ωB97M-V/C-PCM//B3LYP-D4 predicts that aqueous Si-O scission with F⁻ as the etching species (Si(OSiH3)3-OH cluster for SiO2) (3 extra explicit H2O, [etchant] = 1 M, associative pathway) (remark: this method missed its lab check) has a base-10 logarithm of the per-bond Eyring rate in s⁻¹ at 25 °C and an etchant concentration of 1 mol L⁻¹ of -3.1.
rev-vdW-DF2 gives outward diffusion of N at the Rh(100) surface (the most weakly bound atom of an adsorbed layer of 5.2 N atoms/nm² (3 per cell), with the others left on the surface, from its most stable site 2.15 to 4.3 Å deep to that up to 2.15 Å deep) (remark: not checked against measurements) an Ea (overall, without ZPE) of 1.19 eV, a zero-point energy correction to the barrier of 0 eV and a pre-exponential factor at 300 °C of 5.9e+12 s⁻¹.
r2SCAN+rVV10//rev-vdW-DF2 predicts that the reaction Co(acac)2* → Co(acac)* + acac* on Si-terminated CoSi2(111) precovered with 2.7 acac per nm² (1.49 nm² cell, acac: acetylacetonate) (remark: the same calculation in rev-vdW-DF2 missed its lab check on clean surfaces' barriers; the barrier may be far too high, as the path may not begin at the reactant's lowest pose; the layer rearranges into a higher form than its reference, and a lower one may exist; the search may have missed a lower arrangement of the layer; may be bound too weakly, as this method favours another spin) has an apparent activation energy relative to the gas-phase reactant of 0.72 eV.
r2SCAN+rVV10//rev-vdW-DF2 gives the splitting of COH* into OH* + C* on Si-terminated ZrSi2(021) (c < a < b axis setting) (remark: the same calculation in rev-vdW-DF2 missed its lab check) an activation energy (Ea) relative to the adsorbed reactant state of 0.38 eV.
PBEsol on HSE06 geometries predicts that the La-H pair (La_Hf–H_i) in o-HfO2 (space group Pca21) (charge +1, spin 1/2, about C1 symmetry, nucleus: O with 1 O at 2.07 Å, 2 Hf at 2.09 to 2.11 Å and 1 La at 2.30 Å, with the most spin) (remark: a lower, rearranged state exists; the electron may be partly the host's own) has an isotropic ¹⁷O hyperfine constant A_iso of -38.2 MHz, an axial component of the ¹⁷O hyperfine tensor, (A∥ − A_iso)/2 of -68.9 MHz, a CQ(¹⁷O) of -6.48 MHz and a Voronoi spin population of the atom of 0.429 electrons.
harmonic transition-state theory on optB88-vdW//rev-vdW-DF2 predicts that the reaction AlCl3* → AlCl2* + Cl* on Al-terminated γ-TiAl(110) precovered with 4.4 N(CH3)2 per nm² (1.37 nm² of surface per periodic cell) (remark: the same calculation in rev-vdW-DF2 missed its lab check on clean surfaces' barriers; the saddle has no imaginary mode on a rigid slab; the layer rearranges into a higher form than its reference, and a lower one may exist; any barrier to entering the layer is left out; may be too fast, as any rise to the separated fragments isn't counted) has a log10 of the reactive sticking coefficient at 300 °C, neglecting site blocking by the layer of -0.1.
r2SCAN+rVV10 gives one Pb atom on free-standing monolayer 1T-SnS2 with two S vacancies, one in each face and as close as they can be (remark: not checked against measurements) an Eb for penetration through the sheet, from the most stable site of 2.06 eV.
HSE06 ΔSCF on r2SCAN+rVV10 geometries predicts that a Cl atom (bonded to Cu of the surface) of reacted SiMe3Cl (split into C3H9Si (on Cu and O) and Cl (on Cu)) on clean Cu2O(111) (0.81 nm⁻² coverage) (remark: its lab check passed, but had no case like this; another termination may be more stable; the surface is metastable, as it has a lower form; includes a rearrangement of the slab; other products may be lower) has a BE(Cl 2p3/2) relative to E_vac of the surface prior to adsorption (single-line experimental calibration) of 203.05 eV.
a mean-field microkinetic model on optB88-vdW//rev-vdW-DF2 (worse than guessing on published processes) gives HfSi grown by three-step thermal ALD on Si-terminated HfSi(210) (indexed with b < c < a) from HfBr4, SiH4 and H2 in that order (doses: 10 Pa for 2 s then 100 Pa for 10 s then 100 Pa for 10 s, with 5 s purges) (remark: this model missed its lab check; no growth of HfSi; that may be false, as this functional puts deposition too far uphill) a net Hf deposition per ALD cycle at 100 °C of 0.00 atoms/nm², a net Si deposition per ALD cycle at 100 °C of 0.00 atoms/nm², a net Hf deposition per ALD cycle at 200 °C of 0.00 atoms/nm², a net Si deposition per ALD cycle at 200 °C of 0.00 atoms/nm², a net Hf deposition per ALD cycle at 300 °C of 0.00 atoms/nm² and a net Si deposition per ALD cycle at 300 °C of 0.00 atoms/nm².
LAK on r2SCAN geometries predicts that a Ga atom (bonded to 4 O at 1.82 to 1.87 Å) in amorphous Ga-Zn oxide (Ga:Zn = 2:1) (defect-free, quenched sample 6) (remark: such values missed their lab check; a learned potential made the glass) has a ⁷¹Ga quadrupole coupling constant (C_Q) of 19.6 MHz.
r2SCAN on HSE06 geometries gives an Os substitutional on Zr in monoclinic ZrO2 (space group P21/c) (charge +1, spin 3/2, about C1 symmetry, nucleus: Zr with 7 O at 2.04 to 2.35 Å, 3.38 Å from the atom with the most spin) (remark: not checked against measurements) a CQ(⁹¹Zr) of -29.1 MHz.
PBEsol on HSE06 geometries gives the Ga-W pair (Ga_Hf–W_Hf) in ZrHfO4 (space group Pc) (polar orthorhombic phase, Hf and Zr in alternate (001) planes, charge 0, spin 1/2, about C1 symmetry, nucleus: O with 1 W at 2.04 Å, 2 Zr at 2.15 to 2.33 Å and 1 Hf at 2.31 Å, 2.04 Å from the atom with the most spin) an isotropic ¹⁷O hyperfine constant A_iso of 1.40 MHz, an axial component of the ¹⁷O hyperfine tensor, (A∥ − A_iso)/2 of -4.67 MHz, a CQ(¹⁷O) of -1.94 MHz and a Voronoi spin population of the atom of 0.043 electrons.
r2SCAN+rVV10 gives the band of the O-H stretch of hydrogen-bonded OH bonded to two Al (2 modes per cell) at the reacting site before the step O-H* + (O)2MoF4* → (O)3MoF3* + HF (earlier: MoF6 binds at O-H and loses F as HF, then the grafted group loses F as HF to another O-H) on hydroxylated α-Al2O3(0001) surface with 15.3 bridging OH groups per nm² (cell covering 1.4 square nanometres) (remark: such values missed their lab check in r2SCAN+rVV10; rough for a hydrogen-bonded group) an anharmonic wavenumber estimated from a Morse potential of 3441 1/cm.
RPBE gives Ru substituting for Co at the coincidence interface of Si-terminated CoSi2(111) with Ta-terminated WC-type TaN(0001) (one solute per 0.86 nm² of interface, lattice-matched at 7:12 surface cells with a 10.9° twist, mismatch strain of -2.2% and -2.2% taken up by TaN) (remark: the same calculation in r2SCAN missed its lab check; an idealized interface, with no sites tried inside the TaN; the conductor would break within itself first) a Rice-Wang strengthening energy per solute atom (positive = strengthening, negative = embrittling), solute remaining on the CoSi2 surface of 0.54 eV.
LAK on r2SCAN geometries predicts that a Zn atom (bonded to 5 O at 1.96 to 2.27 Å) in amorphous oxide with a metal composition of In:Ga:Zn = 3:2:1 (defect-free, melt-quenched sample 3) (remark: such values missed their lab check; a learned potential made the glass) has a ⁶⁷Zn quadrupolar coupling constant C_Q of -19.7 MHz.
r²SCAN predicts that cation-codoped polar orthorhombic ZrO2 containing Al (3.12% of cation sites) and V (3.12% of cation sites) (zero stress, single Zr30AlVO64 SQS, homogeneous polarization switching via the tetragonal phase) (remark: the same calculation in r2SCAN+rVV10 missed its lab check; real films switch at far lower fields) has an Ec,int from the path's maximum slope, forward direction of 7.3 MV/cm and an intrinsic switching field from the maximum slope of the energy path, backward of 5.6 MV/cm.